α-Sr<sub>2</sub>VO<sub>4</sub>, neutral vanadium self-interstitial, 35-atom cell / HSE03 / net μ<sub>spin</sub> per cell: 10 μ_B / maximum spin magnetic moment on a single atom: 1.449 μ_B
B1 Ga1 Sb2 (P3m1), (11-20) facet, 7.9 Å film / PET-OMat-S (machine-learned potential) / γ<sub>surf</sub>: 0.36 J/m2